Computed values

According to r2SCAN + spin-orbit coupling + Boltzmann transport with a constant mean free path, Pd2Tl (space group No. 62) (structure optimized with r2SCAN, axes chosen so that c > a > b) (remark: the same calculation in r2SCAN missed its lab check; so anisotropic that a polycrystal's value can lie far from the mean) has an initial slope dρ_H/dB of the ordinary Hall resistivity for B ∥ a at 295 K (negative if electron-like) of 1.34 ×10⁻¹⁰ m³/C, an ordinary low-field Hall coefficient R_H for B ∥ b at 295 K (negative for electrons) of -0.847 ×10⁻¹⁰ m³/C, a low-field ordinary R_H (295 K, H ∥ c) of 4.92 ×10⁻¹⁰ m³/C and an ordinary Hall coefficient R_0 in the weak-field limit at 295 K, averaged over directions (negative for electron-like carriers) of 1.81 ×10⁻¹⁰ m³/C. At the r2SCAN + Boltzmann transport with a constant relaxation time level, Nb5Si3 (space group No. 140) (r²SCAN geometry) (remark: this method missed its lab check on Hall coefficients for a constant mean free path) shows an initial slope dρ_H/dB of the ordinary Hall resistivity for B ∥ a at 295 K (negative if electron-like) of -5.22 ×10⁻¹⁰ m³/C, a low-field ordinary R_H (295 K, H ∥ c) of -8.40 ×10⁻¹⁰ m³/C and an ordinary Hall coefficient R_0 in the weak-field limit at 295 K, averaged over directions (negative for electron-like carriers) of -6.28 ×10⁻¹⁰ m³/C. At the r2SCAN + spin-orbit coupling + Boltzmann transport with a constant mean free path level, CaPdSn (space group No. 62) (structure optimized with r2SCAN, axes chosen so that c > a > b) (remark: the same calculation in r2SCAN missed its lab check) shows an initial slope dρ_H/dB of the ordinary Hall resistivity for B ∥ a at 295 K (negative if electron-like) of 1.40 ×10⁻¹⁰ m³/C, an ordinary low-field Hall coefficient R_H for B ∥ b at 295 K (negative for electrons) of -4.11 ×10⁻¹⁰ m³/C, a low-field ordinary R_H (295 K, H ∥ c) of -4.86 ×10⁻¹⁰ m³/C and an ordinary Hall coefficient R_0 in the weak-field limit at 295 K, averaged over directions (negative for electron-like carriers) of -2.52 ×10⁻¹⁰ m³/C. At the LAK + Boltzmann transport with a constant relaxation time level, Ba2Cu3P4 (space group No. 72) (structure optimized with r2SCAN, axes chosen so that b > a > c) (remark: the same calculation in r2SCAN missed its lab check on Hall coefficients for a constant mean free path) shows an initial slope dρ_H/dB of the ordinary Hall resistivity for B ∥ a at 295 K (negative if electron-like) of 8.77 ×10⁻¹⁰ m³/C, an ordinary low-field Hall coefficient R_H for B ∥ b at 295 K (negative for electrons) of 10.6 ×10⁻¹⁰ m³/C, a low-field ordinary R_H (295 K, H ∥ c) of 11.3 ×10⁻¹⁰ m³/C and an ordinary Hall coefficient R_0 in the weak-field limit at 295 K, averaged over directions (negative for electron-like carriers) of 10.2 ×10⁻¹⁰ m³/C. At the PBEsol + Boltzmann transport with electron-phonon scattering level, Li2RhGa (space group F-43m) (remark: the same calculation in r2SCAN missed its lab check on Hall coefficients for a constant mean free path) shows an initial slope dρ_H/dB of the ordinary Hall resistivity at 295 K (negative if electron-like) of 0.330 ×10⁻¹⁰ m³/C and a phonon-limited μ_H(295 K) of 4.3 cm2/V·s. At the HSE06 + Boltzmann transport with a constant mean free path level, YCoC2 (space group No. 38) (r²SCAN geometry, a < b < c setting) (remark: the same calculation in r2SCAN missed its lab check; the mean Hall coefficient's sign depends on the scattering that is assumed) shows an initial slope dρ_H/dB of the ordinary Hall resistivity for B ∥ a at 295 K (negative if electron-like) of 11.4 ×10⁻¹⁰ m³/C, an ordinary low-field Hall coefficient R_H for B ∥ b at 295 K (negative for electrons) of -1.65 ×10⁻¹⁰ m³/C, a low-field ordinary R_H (295 K, H ∥ c) of -19.6 ×10⁻¹⁰ m³/C and an ordinary Hall coefficient R_0 in the weak-field limit at 295 K, averaged over directions (negative for electron-like carriers) of -3.29 ×10⁻¹⁰ m³/C. At the r2SCAN + Boltzmann transport with a constant mean free path level, Sc4Ru7Ge6 (space group No. 229) (r²SCAN geometry) (remark: this method missed its lab check; the mean Hall coefficient's sign depends on the scattering that is assumed; the bands' parts of the mean Hall coefficient nearly cancel, so unequal scattering could change even its sign) shows an initial slope dρ_H/dB of the ordinary Hall resistivity at 295 K (negative if electron-like) of 1.35 ×10⁻¹⁰ m³/C. According to r2SCAN + Boltzmann transport with a constant relaxation time, Ni3Te2 (space group P21/m) (r2SCAN structure, axes b < a < c) (remark: this method missed its lab check on Hall coefficients for a constant mean free path; a component's sign depends on the scattering that is assumed) has an ordinary Hall coefficient R_0 in the weak-field limit at 295 K, averaged over directions (negative for electron-like carriers) of 1.97 ×10⁻¹⁰ m³/C. According to r2SCAN + Boltzmann transport with a constant relaxation time, CaAgBi (space group No. 194) (r²SCAN geometry) (remark: this method missed its lab check on Hall coefficients for a constant mean free path; without dispersion, so weakly bound layers or chains may lie too far apart; its Fermi surface is small, so slight doping could change this greatly; the mean Hall coefficient's sign depends on the scattering that is assumed; so anisotropic that a polycrystal's value can lie far from the mean) has an initial slope dρ_H/dB of the ordinary Hall resistivity for B ∥ a at 295 K (negative if electron-like) of 421 ×10⁻¹⁰ m³/C, a low-field ordinary R_H (295 K, H ∥ c) of 341 ×10⁻¹⁰ m³/C and an ordinary Hall coefficient R_0 in the weak-field limit at 295 K, averaged over directions (negative for electron-like carriers) of 394 ×10⁻¹⁰ m³/C. At the PBEsol + Boltzmann transport with a constant relaxation time level, Y2Zn17 (space group No. 166) (r²SCAN geometry) (remark: the same calculation in r2SCAN missed its lab check on Hall coefficients for a constant mean free path; the mean Hall coefficient's sign depends on the scattering that is assumed; may not be converged) shows an initial slope dρ_H/dB of the ordinary Hall resistivity for B ∥ a at 295 K (negative if electron-like) of -1.38 ×10⁻¹⁰ m³/C, a low-field ordinary R_H (295 K, H ∥ c) of 1.40 ×10⁻¹⁰ m³/C and an ordinary Hall coefficient R_0 in the weak-field limit at 295 K, averaged over directions (negative for electron-like carriers) of -0.455 ×10⁻¹⁰ m³/C. According to PBEsol + Boltzmann transport with a constant relaxation time, Ca2Pt2Cd (space group No. 71) (r²SCAN geometry, a < b < c setting) (remark: the same calculation in r2SCAN missed its lab check on Hall coefficients for a constant mean free path) has an initial slope dρ_H/dB of the ordinary Hall resistivity for B ∥ a at 295 K (negative if electron-like) of -0.656 ×10⁻¹⁰ m³/C, an ordinary low-field Hall coefficient R_H for B ∥ b at 295 K (negative for electrons) of -1.32 ×10⁻¹⁰ m³/C, a low-field ordinary R_H (295 K, H ∥ c) of -0.708 ×10⁻¹⁰ m³/C and an ordinary Hall coefficient R_0 in the weak-field limit at 295 K, averaged over directions (negative for electron-like carriers) of -0.896 ×10⁻¹⁰ m³/C. According to PBEsol + Boltzmann transport with a constant mean free path, RhHg2 (space group No. 123) (r²SCAN geometry) (remark: the same calculation in r2SCAN missed its lab check; a component's sign depends on the scattering that is assumed) has an initial slope dρ_H/dB of the ordinary Hall resistivity for B ∥ a at 295 K (negative if electron-like) of -2.48 ×10⁻¹⁰ m³/C, a low-field ordinary R_H (295 K, H ∥ c) of 0.473 ×10⁻¹⁰ m³/C and an ordinary Hall coefficient R_0 in the weak-field limit at 295 K, averaged over directions (negative for electron-like carriers) of -1.49 ×10⁻¹⁰ m³/C.